Relaxed structures from a DFT study of Al on Ga's site next to Mg on Ga's site in Ga2O3 (C2/m); on the Ga site with 6 O at a mean 2.00 Å and the Ga site with 6 O at a mean 2.00 Å

They can include metastable forms, forms that only their symmetry keeps from distorting, and reference structures, such as a clean host or a free molecule. Many lattices were held, and may come from another functional. Learned potentials proposed many of the starting structures, and made any amorphous part.

A supercell with the defect (1 Al, 66 Ga, 1 Mg and 102 O atoms, net moment 1 μB), relaxed in HSE06:
170
Lattice="-3.3507 -4.5598 -11.2842 -1.3888 -12.1593 5.641 -10.8679 6.0797 -5.6454" pbc="T T T"
Ga -13.511 1.523 -15.273
O -13.068 -4.565 -13.495
O -13.059 -1.519 -13.5
O -13.056 1.525 -13.498
Ga -10.176 -3.042 -12.948
Ga -10.173 0 -12.949
O -9.194 -4.561 -12.654
O -9.19 -1.521 -12.653
Ga -13.4 -3.046 -12.354
Ga -13.395 0.009 -12.353
Ga -13.408 -6.082 -12.33
O -11.521 -6.072 -11.647
O -5.382 -4.55 -11.645
O -11.518 -3.038 -11.648
O -11.514 -0.004 -11.646
O -13.569 -7.597 -10.923
O -7.443 -6.057 -10.919
O -13.577 -4.55 -10.908
O -7.439 -3.034 -10.918
O -13.561 -1.52 -10.947
Ga -11.663 -10.637 -10.245
Ga -11.682 -7.596 -10.239
Ga -5.55 -6.079 -10.241
Ga -11.69 -4.556 -10.24
Ga -5.545 -3.04 -10.237
Ga -11.668 -1.517 -10.242
Ga -11.693 1.513 -10.227
O -9.782 -7.587 -9.902
O -3.633 -6.074 -9.909
O -9.781 -4.55 -9.903
O -9.767 -1.521 -9.908
O -9.78 1.511 -9.911
Ga -8.776 -9.102 -9.619
Ga -8.783 -6.072 -9.628
Ga -8.775 -3.04 -9.622
Ga -8.777 0 -9.623
O -12.019 -12.153 -9.082
O -12.017 -9.121 -9.083
O -5.878 -7.589 -9.076
O -12.042 -6.071 -9.076
O -5.883 -4.557 -9.076
O -12.056 -3.022 -9.074
O -5.885 -1.516 -9.081
O -12.046 -0.021 -9.062
O -12.01 3.042 -9.085
O -8.33 -12.163 -7.856
O -8.328 -6.079 -7.851
O -8.316 -3.041 -7.851
O -8.321 0 -7.851
O -8.332 -9.115 -7.84
Ga -5.44 -10.638 -7.306
Ga -11.568 -9.119 -7.308
Ga -5.44 -7.595 -7.312
Ga -11.567 -6.078 -7.306
Ga -5.43 -4.559 -7.302
Ga -11.56 -3.044 -7.305
Ga -5.436 -1.516 -7.305
Ga -11.558 0.004 -7.282
Ga -11.571 3.041 -7.306
O -4.45 -12.156 -7.007
O -10.581 -10.639 -7.015
O -4.45 -9.116 -7.009
O -10.584 -7.597 -7.014
O -4.445 -6.081 -6.996
O -10.576 -4.56 -7.019
O -4.443 -3.036 -7.021
O -10.569 -1.528 -7.022
O -10.57 1.526 -7.024
O -10.575 4.561 -7.022
Ga -8.663 -13.676 -6.688
Ga -8.669 -10.643 -6.7
Ga -8.67 -7.596 -6.691
Ga -8.659 -4.559 -6.694
Ga -2.535 -3.04 -6.686
Ga -8.661 -1.52 -6.692
Ga -8.657 1.523 -6.696
O -6.768 -13.674 -6.009
O -6.782 -10.642 -6.007
O -12.907 -9.117 -6.009
O -6.773 -7.598 -6.004
O -12.91 -6.067 -6.006
O -6.773 -4.565 -6.009
O -6.776 -1.515 -6.01
O -6.76 1.53 -6.016
O -8.828 -12.158 -5.279
O -8.842 -9.124 -5.28
O -8.831 -6.084 -5.283
O -2.701 -4.563 -5.282
O -8.827 -3.04 -5.285
O -2.702 -1.514 -5.275
O -8.828 0.005 -5.283
O -8.831 3.036 -5.283
Ga -6.932 -12.157 -4.596
Ga -6.966 -9.128 -4.603
Ga -13.07 -7.602 -4.597
Ga -6.951 -6.079 -4.589
Ga -6.939 -3.039 -4.598
Ga -6.941 0 -4.597
Ga -6.947 3.041 -4.595
O -5.021 -15.196 -4.273
O -5.019 -12.15 -4.252
O -5.048 -9.139 -4.286
O -11.16 -7.597 -4.276
O -5.027 -6.071 -4.25
O -11.151 -4.56 -4.287
O -5.032 -3.035 -4.29
O -11.154 -1.53 -4.274
O -5.03 0.001 -4.271
O -11.161 1.518 -4.263
Ga -4.09 -7.613 -4.128
Ga -4.038 -13.677 -3.98
Ga -10.184 -9.123 -3.983
Ga -10.168 -6.082 -3.983
Ga -4.024 -4.54 -3.954
Ga -10.161 -3.042 -3.98
Ga -4.045 -1.52 -3.973
Ga -10.175 -0.005 -3.99
Ga -10.175 3.038 -3.99
Ga -4.029 -10.635 -3.938
O -7.272 -10.638 -3.428
O -7.283 -7.616 -3.443
O -7.294 -4.555 -3.448
O -7.284 -1.518 -3.439
O -7.285 1.519 -3.438
O -3.66 -7.749 -2.251
O -3.577 -13.678 -2.206
O -9.712 -9.119 -2.214
O -9.707 -6.082 -2.212
O -3.535 -4.5 -2.224
O -9.712 -3.041 -2.205
O -3.587 -1.506 -2.203
O -3.583 1.522 -2.199
O -3.629 -10.598 -2.148
Ga -6.794 -10.623 -1.66
Ga -6.831 -7.603 -1.663
Ga -6.821 -4.576 -1.672
Ga -6.828 -1.526 -1.663
O -5.833 -12.158 -1.365
O -5.764 -9.1 -1.376
O -5.862 -6.099 -1.418
O -11.959 -4.561 -1.38
O -5.846 -3.045 -1.375
Ga -10.055 -7.601 -1.052
Ga -3.921 -3.051 -1.056
Ga -3.925 -12.17 -1.048
Mg -3.941 -6.024 -0.967
Ga -10.047 -4.563 -1.05
Ga -3.928 -0.002 -1.04
Al -3.947 -9.203 -0.915
O -2.09 -9.117 -0.426
O -8.166 -7.615 -0.365
O -8.163 -4.559 -0.365
O -2.023 -3.02 -0.354
O -1.997 -6.108 -0.332
O -4.092 -7.729 0.345
O -4.101 -10.612 0.37
O -10.211 -6.081 0.356
O -4.079 -4.484 0.408
Ga -2.206 -7.591 1.023
Ga -2.211 -4.562 1.043
Ga -2.193 -10.647 1.058
O -6.429 -9.123 1.371
O -6.394 -6.08 1.359
Ga -5.415 -7.612 1.644
Ga -5.443 -10.638 1.677
O -2.543 -12.159 2.207
O -2.511 -9.124 2.194
O -2.563 -6.087 2.209
Ga -2.084 -12.159 3.983
Ga -2.078 -9.119 3.974
